Simulation summary

* Al1 As1 Ga1 Sb1 in P2/m: r2SCAN average As-site bond length (4 nearest neighbors) 2.542 Å
* In4Al2NAs5 in Pm: r2SCAN average As-site bond length (4 nearest neighbors) 2.556 Å